We ran HSE06 hybrid DFT on a substitutional Mg impurity at the Ge site (Mg(Ge)) in hexagonal germanium dioxide (μ_tot(q = +1) = 1 μB, μ_tot(q = 0) = 0 μB) (remark: it has rearranged away from the named sites; the same atoms are lower as another defect; such barriers missed their lab check, and real ones can be far lower) and found that its classical activation energy for electron capture at charge +1, from the CC diagram is 1.14 eV and its nonradiative electron capture barrier in the Marcus approximation, charge state +1 before capture is 1.41 eV.

We ran r2SCAN meta-GGA on Al on Si's site next to interstitial H in 4H-SiC in P63mc (on the quasi-cubic site of Si, net spin 1 μB at charge -1 and 0 μB at charge -2) (remark: one charge is never the lowest (negative U); the pair isn't bound at some charges; such barriers missed their lab check, and real ones can be far lower) and found that its classical activation energy for electron capture at charge -1, from the CC diagram is 0.15 eV, its nonradiative electron capture barrier in the Marcus approximation, charge state -1 before capture is 0.20 eV and its Marcus-theory energy barrier to hole capture, initial charge -2 is 0.13 eV.

We ran DD-r2SCAN on the B-Mn pair (B(Si)–Mn(i)) in silicon (μ_tot(q = +1) = 5 μB, μ_tot(q = 0) = 4 μB) (remark: from an extrapolated curve; such barriers missed their lab check, and real ones can be far lower) and found that its classical activation energy for electron capture at charge +1, from the CC diagram is 0.75 eV.

When the Al-O pair (Al(Si)–O(N)) in β-silicon nitride (3-fold Si-coordinated N site, mean distance 1.73 Å, total magnetic moment 1 μB for q = -1 and 0 μB for q = -2) is calculated with HISS (remark: one charge is never the lowest (negative U); the pair isn't bound at some charges; such barriers missed their lab check, and real ones can be far lower), the classical activation energy for electron capture at charge -1, from the CC diagram is 0.02 eV, the nonradiative electron capture barrier in the Marcus approximation, charge state -1 before capture is 0.03 eV and the Marcus-theory energy barrier to hole capture, initial charge -2 is 2.16 eV.

We ran HISS on the vacancy-H pair (V(Ga)–H(i)) in monoclinic gallium oxide (Ga site, CN = 4 (O), d_avg = 1.84 Å, M = 1 μB (q = -1), 0 μB (q = -2), metastable at q = -1) (remark: the host also self-traps holes; from an extrapolated curve; such barriers missed their lab check, and real ones can be far lower) and found that its height of the crossing point above the initial-state minimum in the configuration coordinate diagram, hole capture at q = -2 is 0.11 eV.

We ran DD-r2SCAN on the Mg-vacancy pair (Mg(Hf)–V(O)) in ordered Hf0.5Zr0.5O2 in Pc (at an O site coordinated by 2 Hf and 1 Zr (mean distance 2.11 Å), magnetic moment 0 μB in charge state 0 and 1 μB in charge state -1) (remark: from an extrapolated curve; such barriers missed their lab check, and real ones can be far lower) and found that its classical activation energy for electron capture at charge 0, from the CC diagram is 0.05 eV.

We ran r2SCAN meta-GGA on a substitutional Mn impurity at the Ti site (Mn(Ti)) in rutile titanium dioxide in P42/mnm (μ_tot(q = -1) = 4 μB, μ_tot(q = -2) = 5 μB) (remark: the carrier changes its orbital on the way; depends on the cell's size; the host also self-traps holes; from an extrapolated curve; such barriers missed their lab check, and real ones can be far lower) and found that its height of the crossing point above the initial-state minimum in the configuration coordinate diagram, hole capture at q = -2 is 0.25 eV and its Marcus-theory energy barrier to hole capture, initial charge -2 is 0.29 eV.

We ran DD-r2SCAN on interstitial H next to interstitial O in monoclinic HfO2 in P21/c (net spin 1 μB at charge -2 and 0 μB at charge -3, in a metastable form at charge -2) (remark: one charge is never the lowest (negative U); the pair isn't bound at some charges; the host also self-traps holes; from an extrapolated curve; such barriers missed their lab check, and real ones can be far lower) and found that its height of the crossing point above the initial-state minimum in the configuration coordinate diagram, hole capture at q = -3 is 0.80 eV.